Simulation summary

Compound  Space group  System  Method  Remark  Energy of formation [eV]
MgPd3In3  R-3m  neutral Pd vacancy, 28-atom cell, from the pure elements  DFT (PBEsol)  -  1.11
Al1 Zn7  Fm3̄m  neutral vacancy on the zinc sublattice (next to 12 Zn), supercell size: 32 atoms, chemical potential limit: Al-rich  TM  doubtful: it includes the strain energy of another functional's geometry  0.74